First-principles data

r2SCAN+SOC predicts that vanadium substituting for Ta (13-fold site) in MnTa3 (P4/mmm, No. 123) (1 in 24) (remark: doubtful: it includes the strain energy of another functional's geometry) has a substitution energy of 0.29 eV.
HSE06 gives a neutral In-on-Nb antisite (site 2 of 2) in Nb4NiInC2 (P-6m2) (32-atom cell) a density of states within about 0.4 eV of the Fermi energy of 0.373 states/eV per atom.
PBEsol+D3(BJ) gives Ge substituting for P (Ge_P) in Cd2CsP2Rb (P-3m1, No. 164) (1 in 8) (remark: doubtful) a M_tot per cell of 0.467 μB and a maximum site-projected spin moment of 0.047 μB.
LDA predicts that a (001)-oriented film of Al4NiSc2Si2 (about 9 Å thick (on the ordered crystal's own axes), with Lu for the outermost Sc) has a WF of 3.28 eV.
DD-PBE0 predicts that Br5MoORb2 (I4mm, No. 107) has a calculated largest Eg near the Fermi energy of 3.630 eV, a calculated electronic gap between occupied and empty levels of 3.630 eV and a maximum site-projected spin moment of 0.918 μB.
PBEsol+D3 predicts that Ca4F5H3 (P-43m, No. 215) has a cell volume per atom of 13.0 A^3/atom.
r²SCAN gives Hf substituting for Y (Hf_Y) (site 1 of 2) in In5LaY4 (P4/mmm, No. 123) (1 in 16) a substitution energy of 1.38 eV.
r²SCAN predicts that As4Ga2MgSr2 (C2/m, No. 12) has a density of states within about 0.4 eV of the Fermi energy of 0.115 states/eV per atom.